Computed values

GeSi5C5Sn (space group Pm), Bi replacing Sn (BiSn), 1 of 4 replaced by SG4 => density of states within about 0.4 eV of the Fermi level 0.117 states/eV per atom
CoIrHfSc (space group F-43m) by TASK => density of states within about 0.4 eV of the Fermi level 0.280 states/eV per atom, spin polarisation near the Fermi level 64.96 %, largest spin moment on one atom 1.509 μB
Pt3Mo7W2 (space group Pm) by HSE03 => density of states within about 0.4 eV of the Fermi level 0.683 states/eV per atom
LaBaGe2 (space group Cmcm) by PBEsol+D3(BJ) => density of states within about 0.4 eV of the Fermi level 0.694 states/eV per atom
NbPd12Sn3 (space group P4/mmm) by HSE06 => density of states within about 0.4 eV of the Fermi level 0.264 states/eV per atom
Pd25Ta9Si2 (space group Cm), close dopant pair by r2SCAN => density of states within about 0.4 eV of the Fermi level 0.459 states/eV per atom
CaZnIn5 (space group P4/mmm), Hg substituting for Zn, 1 in 4 by WC => density of states within about 0.4 eV of the Fermi level 0.423 states/eV per atom
trichromium dicarbide (space group Cmcm), Mn replacing Cr (MnCr) (site 1 of 2), 1 of 18 replaced by PBEsol => density of states within about 0.4 eV of the Fermi level 0.768 states/eV per atom
AlZn2PdPt2Ti3 (space group Amm2), neutral missing Pt atom (VPt), simulation box of 27 atoms by LDA => density of states within about 0.4 eV of the Fermi level 0.777 states/eV per atom
NiCo2Ru (space group P4/mmm), Au replacing Ru (AuRu), 25% Au-doped by HSE06 => density of states within about 0.4 eV of the Fermi level 0.315 states/eV per atom, spin polarisation near the Fermi level -43.54 %, net spin moment of the cell 26 μB, largest spin moment on one atom 2.220 μB
ScRhNi2B (space group P4/mmm), neutral Rh vacancy, 30-atom cell by PBEsol => density of states within about 0.4 eV of the Fermi level 0.458 states/eV per atom
Sn2Ir2Zn (space group P-3m1), neutral Ir-on-Zn antisite (IrZn), simulation box of 30 atoms by PBEsol => density of states within about 0.4 eV of the Fermi level 0.461 states/eV per atom
Hf8C3N3S2 (space group P-3m1), neutral C-on-S antisite (CS), simulation box of 48 atoms by PBEsol => density of states within about 0.4 eV of the Fermi level 0.257 states/eV per atom
ZrTaSe2Te2 (space group P-3m1) by r²SCAN+D3(BJ) => density of states within about 0.4 eV of the Fermi level 0.374 states/eV per atom
Pt3HfY2Si4 (space group P-4m2), Au replacing Pt (AuPt) (8-fold site), 1 of 9 replaced by PBEsol (remark: doubtful: it relaxed to a cell whose proportions differ from the given one's by over 8%) => density of states within about 0.4 eV of the Fermi level 0.346 states/eV per atom
ThCr2Si2-type LaCo2Si2 (space group I4/mmm), neutral Si vacancy, 25-atom cell by AM05 => density of states within about 0.4 eV of the Fermi level 0.785 states/eV per atom
SbAs3 (space group Fdd2) by revTPSS => density of states within about 0.4 eV of the Fermi level 0.132 states/eV per atom
Pt2ThSi2 (space group Fmmm) by MS0 => density of states within about 0.4 eV of the Fermi level 0.504 states/eV per atom
Fe2Pt3Al (space group Cmmm), neutral Al vacancy, 36-atom cell by r2SCAN (remark: doubtful: the cells may be in different spin or electronic states, so their differences needn't come from the stated change) => density of states within about 0.4 eV of the Fermi level 0.479 states/eV per atom, spin polarisation near the Fermi level -48.10 %, net spin moment of the cell 42.95 μB
Al7Ni2Ru5 (space group P4/mmm), Co replacing Ru (CoRu) (next to 8 Al, 2 Ni and 4 Ru), 20% Co-doped by r2SCAN => density of states within about 0.4 eV of the Fermi level 0.523 states/eV per atom, spin polarisation near the Fermi level 4.52 %, net spin moment of the cell 0.450 μB, largest spin moment on one atom 0.751 μB
Al2Pd5Y (space group Fmmm) by r2SCAN (remark: doubtful) => density of states within about 0.4 eV of the Fermi level 0.252 states/eV per atom
MnTiSb (space group Pnma) by LDA (remark: doubtful) => density of states within about 0.4 eV of the Fermi level 0.731 states/eV per atom, spin polarisation near the Fermi level -35.19 %, largest spin moment on one atom 3.141 μB
SnYLa2 (space group P4/mmm), neutral Y-on-Sn antisite (YSn), simulation box of 32 atoms by r2SCAN => density of states within about 0.4 eV of the Fermi level 1.162 states/eV per atom
ordered PdSe0.5S0.5 (space group P4_2) by OFR2 => density of states within about 0.4 eV of the Fermi level 0.425 states/eV per atom